First-principles data

When the Ba-Ag-Ga compound Ba4Ag3Ga (Pmm2) is calculated with DFT-r2SCAN (remark: metallic, and in good metals electrons carry most of the heat), the bulk/shear modulus ratio is 2.44, the longitudinal sound velocity is 2.58 km s⁻¹, the shear-wave speed cs is 1.33 km s⁻¹, the mean acoustic wave velocity is 1.49 km s⁻¹, the θD is 134 K and the theoretical minimum κL is 0.27 W/m-K. When PuRbH2Br8 (P-1) is calculated with r2SCAN+rVV10, the largest sphere-integrated spin magnetisation is 3.48 Bohr magnetons. When Ti2MnPdSb2 (titanium manganese palladium antimonide) (R3m) is calculated with DFT-r2SCAN, the cell volume per atom is 19.2 Å³ per atom. We ran DFT-r2SCAN on Ca2IrPd3Sb4 (calcium iridium palladium antimonide) (P-4m2) and found that its Bader partial charge averaged over Ca sites is 1.47 e, its Bader partial charge averaged over Ir sites is -1.02 e, its Bader partial charge averaged over Pd sites is -0.71 e and its Bader partial charge averaged over Sb sites is 0.05 e.